Calculated properties

With DFT-LDA, we obtain for an AgCo(10-10) slab [R-3m, rhombohedral] (4.7-Å-thick slab) an average DOS within approximately ±0.2 eV of the Fermi level of 1.536 states/eV per atom, a near-E_F spin polarization of -79.58 % and a maximum site-projected spin moment of 1.893 μB.